PBEsol run on α-cristobalite SiO₂(101) with a single-silanol density of 4.9 nm⁻², band of the O-H stretch of OH bonded to Si (one mode per cell) at the reacting site before the step O-SiMe3* + InMe3 → O-InMe2* + SiMe4 (earlier: SiMe3(NMe2) binds at O-H and loses NMe2 as HNMe2), 1.6 nm² cell (remark: such values missed their lab check in r2SCAN+rVV10) finished: harmonic wavenumber = 3651 cm-1